First-principles data

* ZrTaSb (space group I4/mmm): DFT-r2SCAN shear modulus 47 GPa, Young's modulus 128 GPa
* SrCa₂Mg (space group P4mm, no. 99): DFT-r2SCAN volume 40.4 Å^3/atom
* LaV₃O₉(001) surface (space group P2₁/m, no. 11): DFT-r2SCAN E_surf 0.41 J m⁻²
* tetragonal spinel manganese orthotitanate, neutral missing oxygen atom: r2SCAN+U net moment change per monovacancy (ΔM_vac) 0.00 Bohr magnetons
* cubic silver orthomolybdate(100) surface: DFT-r2SCAN E_surf 0.44 J m⁻²
* β-Cu2V2O7 (space group C2/c): DFT-r2SCAN net magnetization 0.00 Bohr magnetons per atom
* α-lanthanum metaborate: DFT-HSE06 calculated band gap 7.34 eV
* AgCu₂SbSe₄(102) surface (space group I4̄2m, no. 121): r2SCAN+rVV10 E_surf 0.43 J m⁻²
* fluorite-type AuIn₂: r2SCAN+rVV10 theoretical density 10.20 g/cm3, cohesive energy E_c 3.33 eV per atom, density of states at the Fermi energy 0.315 per eV per atom [experiment: density = 10.3 g/cm³]
* yttrium disilicide (YSi₂) (space group P6/mmm, no. 191), isolated Ir impurity: DFT-r2SCAN iridium heat of solution -3.05 eV, E_sol(Ir) at the solubility limit -0.80 eV, misfit volume of Ir -1.5 Å3
* GeS2 (space group I-42d), (100) surface: DFT-r2SCAN E_surf 0.53 J m⁻²
* Ag₂CuSbTe₄(110) surface (space group I4̄2m, no. 121): r2SCAN+rVV10 E_surf 0.36 J m⁻²
* Mo2Ge2C (space group P63/mmc), (0001) surface, slab: large: BEEF-vdW, on RPBE's structures H adsorption energy (BEEF-vdW) -0.17 eV, N adsorption energy (BEEF-vdW) 0.05 eV, hydrogen adsorption energy minus nitrogen adsorption energy with the BEEF-vdW functional -0.22 eV
* rubidium hexaboride (RbB₆) (space group Pm3̄m, no. 221), (100) face: DFT-r2SCAN E_surf 1.03 J m⁻²
* La4Ni2Ru (space group I-42d): r2SCAN+rVV10 net magnetization 0.00 Bohr magnetons per atom
* Na₂ZrSiO₅ (space group P2₁/c, no. 14): DFT-r2SCAN theoretical density 3.61 g/cm3, energy above the convex hull of competing phases -9 meV atom⁻¹, cohesive energy E_c 5.93 eV per atom [experiment: Na2ZrSiO5 (phase not stated): density = 3.605 g/cm³ (single crystal, temperature printed as 240°)]
* GdCuSi(101̄2) surface (space group P6₃/mmc, no. 194): RPBE E_ads(H) from RPBE -0.76 eV, E_ads(S) from RPBE -2.36 eV, difference in energy of adsorption (H minus S) at the GGA-RPBE level 1.60 eV
* Zr₃SnMo₈O₃₂(201) surface (space group C2, no. 5): DFT-r2SCAN (remark: perhaps lowered by a distortion) E_surf 0.74 J m⁻²
* CuIn₂AsTe₂(001) surface (space group I4̄m2, no. 119): DFT-r2SCAN E_surf 0.28 J m⁻²
* Zr₃Ni₆Al₂ (space group Im3̄m, no. 229), cobalt interstitial: DFT-r2SCAN binding energy for single-Co insertion -0.05 eV, relaxation volume of one Co interstitial 11.7 Å3, change in total cell magnetisation on addition of one cobalt atom 0.00 Bohr magnetons
* Pt5AlSb (space group P4/mmm): DFT-r2SCAN bulk modulus B 204 GPa
* Cu₆Zn₃Sn₃Se₄S₈ (space group Cm, no. 8), interstitial copper: a hydrogen-like model (on r2SCAN's band mass) (remark: a hydrogen-like estimate) donor ionization energy ΔE_D from the conduction band edge 0.01 eV, distance of the deepest charge transition level from the closer band edge 0.01 eV
* Ruddlesden-Popper dicalcium manganate (space group I4₁/acd, no. 142): DFT-r2SCAN bulk modulus B 158 GPa
* Cd₄BeS₅ (space group I4̄, no. 82): r2SCAN+U, scaled to measurement Mn²⁺ luminescence energy from r2SCAN+U 2.16 eV
* strontium orthoborate (Sr₃(BO₃)₂) (space group Pnnm, no. 58): DFT-r2SCAN formation enthalpy -3.04 eV per atom
* Tl₂MoOF₅ (space group I4mm, no. 107): HSE06+D3 volume 20.1 Å^3/atom
* Hf₂NiAl₃(112̄0) surface (space group P6₃/mmc, no. 194): DFT-r2SCAN workfunction 4.31 eV
* Rb₂MgSnTe₄ (space group I4̄2m, no. 121), gap: HSE06, wavelength: 589, thickness: 500: DFT-r2SCAN calculated Kane energy at the minimum direct band gap 0.00 eV
* Ba3Cr2S6 (space group R-3c): DFT-r2SCAN net magnetization 0.00 Bohr magnetons per atom
* Cs₂(NO₂)(NO₃) (space group Ima2, no. 46), (101) face: DFT-r2SCAN (remark: may be polar) E_surf 0.21 J m⁻²
* Ba₂LaNbO₆ (space group C2/m, no. 12): DFT-HSE06 calculated band gap 4.60 eV
* ScIn₇Si₈O₂₈ (space group C2, no. 5): r2SCANh net magnetization 0.00 Bohr magnetons per atom